formula & symmetry & theory & average distance from the Lu site to its 6 nearest neighbors [angstrom] \\
\hline
Lu6P3As2Bi & C2/m & r2SCAN & 2.849 \\
La5 Lu1 Sb6 & No. 12 & r2SCAN & 3.149 \\